{"formula": "cubic Al1 Hf1 Ir2", "sg": "Fm-3m", "xc": "rev-vdW-DF2", "density of states within about 0.2 eV of the Fermi level [states/eV per atom]": 0.914, "mean Fermi velocity [10⁵ m/s]": 3.014}